PtAgCu2Al6 in P3m1 by DFT-r2SCAN → DOS near E$_{F}$ (about ±0.2 eV) 0.269 states/eV per atom
Ti3Ru2Ga3 in P-62m by optPBE-vdW → DOS near E$_{F}$ (about ±0.2 eV) 0.731 states/eV per atom